When Be2B2O5 (P21) is calculated with DFT-r2SCAN, the clamped-ion permittivity ε∞ computed with the r2SCAN functional is 2.92.
When chalcopyrite copper aluminium disulphide (I-42d) is calculated with DFT-r2SCAN, the clamped-ion permittivity ε∞ computed with the r2SCAN functional is 5.91.
When monoclinic CaPdO2 (C2/m) is calculated with DFT-r2SCAN, the clamped-ion permittivity ε∞ computed with the r2SCAN functional is 5.33.
When orthorhombic MgCd2In2As2Se2S (Imm2) is calculated with DFT-r2SCAN, the clamped-ion permittivity ε∞ computed with the r2SCAN functional is 7.62.
We ran DFT-r2SCAN on Tl2GeS4 (P-1) and found that its clamped-ion permittivity ε∞ computed with the r2SCAN functional is 6.36.
We ran DFT-r2SCAN on orthorhombic Cs2YReN4 (Pmn2_1) and found that its clamped-ion permittivity ε∞ computed with the r2SCAN functional is 4.80.
When orthorhombic RhSnSbO6 (Cmmm) is calculated with DFT-r2SCAN, the clamped-ion permittivity ε∞ computed with the r2SCAN functional is 5.53.
When Sr2Sn2V4WMoO22 (P1) is calculated with DFT-r2SCAN, the clamped-ion permittivity ε∞ computed with the r2SCAN functional is 3.94.
When orthorhombic CdGa4As2Se4 (C222) is calculated with DFT-r2SCAN, the clamped-ion permittivity ε∞ computed with the r2SCAN functional is 7.97.
We ran DFT-r2SCAN on rhombohedral Pb2TeI2 (R-3m) and found that its clamped-ion permittivity ε∞ computed with the r2SCAN functional is 8.77.
We ran DFT-r2SCAN on monoclinic AlSi2ON3 (P2_1/m) and found that its clamped-ion permittivity ε∞ computed with the r2SCAN functional is 3.63.
We ran DFT-r2SCAN on tetragonal ScGaO3 (I-4m2) and found that its clamped-ion permittivity ε∞ computed with the r2SCAN functional is 4.05.
We ran DFT-r2SCAN on CuAlSi2As4 (P-42c) and found that its clamped-ion permittivity ε∞ computed with the r2SCAN functional is 12.53.
We ran DFT-r2SCAN on hexagonal CaTeO3 (calcium tellurite) (P6_3mc) and found that its clamped-ion permittivity ε∞ computed with the r2SCAN functional is 3.01.
We ran DFT-r2SCAN on cubic ThFe4Sb12 (Im-3) and found that its clamped-ion permittivity ε∞ computed with the r2SCAN functional is 31.55.
We ran DFT-r2SCAN on tetragonal NH4In4IBr4 (P-4) and found that its clamped-ion permittivity ε∞ computed with the r2SCAN functional is 6.12.